When a (001)-oriented TbZr₂Ru₃ surface (P4/mmm, #123) is calculated with r²SCAN, the work function Φ is 2.46 eV.

When Sr3Th3F16 (P31m) is calculated with r2SCAN+rVV10, the calculated Eg (direct) is 1.30 eV.

When SrNd₂Ga₂O₇ (P2₁/c, #14) is calculated with TASK (remark: 4f levels left out), the calculated Eg,dir^TASK − Eg,fund^TASK is 0.00 eV.

We ran r2SCAN+rVV10 on K3Ir5In2Sn8 (P-3m1) (no spin) and found that its formation enthalpy is -0.24 eV/atom.

We ran PBEsol on CuMg₂AlSe₄ (I4̄2m, #121) and found that its magnetic moment per atom is 0.00 Bohr magnetons per atom.

When TaMo7Ge4Si12 (P4/mmm) (compare: mixture) is calculated with RPBE against the same mixture relaxed again, the E_RPBE(compound) − E_RPBE(competing-phase mixture) is 30 meV atom⁻¹.

We ran r2SCAN+rVV10 on BaY2SnOS (P4/nmm) and found that its surface energy of the most stable facet and termination is 0.39 J/m^2 and its WF of the most easily formed facet in its most stable termination is 1.75 eV.

When a (110)-oriented MgPd₂Sn surface (Fm3̄m, #225) (slab: large) is calculated with RPBE, the E_ads(H) from RPBE is -0.11 eV, the CO adsorption energy (RPBE) is -0.53 eV and the ΔE_H* − ΔE_CO* from RPBE is 0.42 eV.

We ran HSE06 on Sr₂ZrGe₄O₁₂ (P4/nbm, #125) and found that its calculated Eg (direct) is 4.95 eV and its calculated Eg^SOC is 4.93 eV.

When LiZnGaAs₂ (P4̄m2, #115) is calculated with r2SCAN+rVV10, the bulk elastic modulus is 67 GPa.

We ran r²SCAN on a (11̄0)-oriented Mg₁₅HfBeSi₁₅As₂₄P₈ surface (P1, #1) and found that its surface energy per unit area is 0.78 J/m^2.

When MgPH (Ama2) is calculated with HSE06, the HSE06 hole complexity factor is 1.6, the smallest eigenvalue of the HSE06 hole effective mass tensor is 0.24 m_e, the HSE06 hole effective mass along the heaviest direction is 1.32 m_e, the min[E_VB1(k) − E_VB2(k)] for the top two valence bands near the VBM (HSE06) is 0.69 eV, the assured hole Fermi surface complexity factor (HSE06) is 1.6 and the assured hole DOS mass mdh calculated with the HSE06 hybrid functional is 0.72 m_e.

When a (0001)-oriented 1T-HfS₂ surface (P3̄m1, #164) is calculated with r2SCAN+rVV10, the surface energy per unit area is 0.16 J/m^2.

We ran r2SCAN+rVV10 on a (103̄)-oriented Sr₁₆Ge₃As₂Te₇ surface (P1, #1) (remark: may be polar) and found that its surface energy per unit area is 0.67 J/m^2.

We ran r2SCAN+U+rVV10 on Y₂Ni₂O₇ (Fd3̄m, #227) and found that its bulk elastic modulus is 212 GPa.

When LaIrSi₃ (I4mm, #107) is calculated with r²SCAN, the shear modulus is 72 GPa and the Young modulus is 183 GPa.